First-principles data

gas-phase intermediate on the protolysis route from Ta(OH)₂I₃ + H₂O to Ta(OH)₃I₂ + HI, singlet spin state, no reacting bonds other than H–O (old) and Ta–O (new) / ωB97X-D3(BJ) / H–I distance (bond formed in the reaction) 2.12 Å / Mayer bond order for the hydrogen–iodine bond established in the course of the reaction 0.40